Simulation summary

We ran DFT-PBEsol on TiCo4Al3 intermetallic (I4/mmm) (P = 3 GPa) and found that its atomic volume is 11.5 Å3/atom.